H-precovered InN(0001), reaction site excepted, reaction Ga(CH3)3(g) + NH2* → NH(Ga(CH3)2)* + CH4(g) (exchange with a surface group; the two bonds swap partners) at a surface In atom, H-covered to 0.75 monolayer, next to an H-covered In, 1.30 nm² periodic surface cell | r2SCAN+rVV10 (remark: other bonds change too; the surface rearranged as it relaxed) | d(Ga–N) at the TS (bond formed) 1.97 Å | d(C–H) at the TS (bond formed) 1.41 Å | transition-state interatomic distance of the Ga–C bond broken in the reaction 2.25 Å | transition-state interatomic distance of the N–H bond broken in the reaction 1.37 Å | lower-bound estimate of the transition structure's imaginary frequency 1476 cm⁻¹